Simulation summary

With OFR2, we obtain for NbZrPt2S8 in C2/m a computed band-gap energy of 0.0 eV. Calculations on MoVSnS₆ in P3m1 (at 2 GPa) with rev-vdW-DF2 yield an electronic DOS in a window of about ±0.2 eV centered on the Fermi energy of 0.325 states/eV per atom, a spin polarisation near the Fermi level of 27.41 % and a maximum local spin moment of 1.005 μB.